Calculated properties

According to r2SCAN+rVV10, monoclinic CsLiSnTe<sub>2</sub> in #12 has a volume of 39 Å³ per atom.

At the DFT-r2SCAN level, orthorhombic V<sub>12</sub>AuGa<sub>3</sub> in #47 shows a volume of 14 Å³ per atom.

According to DFT-r2SCAN, Nd2MoN4 in Fddd has an energy separation between the two highest valence bands of 0.00 eV.

At the r2SCAN+rVV10 level, tetragonal In<sub>2</sub>GaAs<sub>3</sub> in #119 shows an average net Bader charge per In atom of 0.83 e, an average net Bader charge per Ga atom of 0.77 e and an average net Bader charge per As atom of -0.81 e.

At the DFT-r2SCAN level, trigonal Sc<sub>3</sub>Mg<sub>2</sub>Al in #164 shows an average net Bader charge per Sc atom of 1.11 e and an average net Bader charge per Al atom of -3.11 e.

According to r2SCAN+rVV10, orthorhombic K<sub>2</sub>CuP in #63 has an electron m* (∥ c) of 0.21 m0, an effective mass of electrons along the crystallographic a axis of 0.76 m0 and an effective electron mass in the b direction of 0.83 m0.

According to r2SCAN+U, monoclinic Rb<sub>3</sub>Ag<sub>2</sub>CoF<sub>9</sub> in #12 has a saturation magnetisation μ_0M_s of 0.15 T and a spin polarization at the Fermi level of 100 %.

At the DFT-r2SCAN level, orthorhombic CaYPdZn in #38 shows a formation energy from the elements of -0.6 eV per atom.

According to DFT-r2SCAN, orthorhombic Hf<sub>2</sub>ZrIrAu<sub>2</sub>Al<sub>3</sub> in #38 has an avg. Im ε<sub>inter</sub> for λ from 800 to 2500 nm of 30.

According to DFT-r2SCAN, Y8Co in P-62m has a product of resistivity and electron mean free path along the least favourable axis of 113 ×10⁻¹⁶ Ω m².

At the DFT-r2SCAN level, monoclinic MgPdCm<sub>2</sub>O<sub>6</sub> in #14 shows a formation energy from the elements of -2.6 eV per atom.

According to DFT-r2SCAN, tetragonal NiPdPt<sub>2</sub> in #123 has a magnetic moment per atom of 0.4 μB per atom.